{"compound": "CaFeO(AsO4)", "space_group": "P212121", "method": "r2SCAN+U", "net magnetic moment μ [Bohr magnetons per atom]": 0.00}